First-principles data

HfTi3Si4 in Pm, -4.5% biaxial strain in the (001) plane / DFT-PBE / lattice constant a: 4.850 Å / lattice constant b: 3.515 Å / lattice constant c: 6.947 Å / density: 6.091 g/cm³ / mean distance to the nearest neighbour: 2.441 Å / shortest distance from Si to its first shell of neighbours: 2.345 Å